First-principles data

Fe₂Sr₃O₆ (R3̄c), oxygen self-interstitial by r²SCAN+U → binding energy of one added O atom -0.73 eV, volume that one added O atom takes up 12.5 Å³, change of the cell's net moment with one O atom added 0.00 μB
Al₄W₂₉TiBaGe₂B₃₂ (P2/m), oxygen interstitial by r2SCAN → binding energy of one added O atom 3.56 eV, volume that one added O atom takes up 2.7 Å³, change of the cell's net moment with one O atom added 0.00 μB
Ra₃SiO₅ (I4/mcm), oxygen self-interstitial by r2SCAN (remark: may include the filling of a band) → binding energy of one added O atom -2.00 eV
Zr₃Ge (P4₂/n), oxygen interstitial by r2SCAN → binding energy of one added O atom 5.10 eV, volume that one added O atom takes up 6.3 Å³, change of the cell's net moment with one O atom added 0.18 μB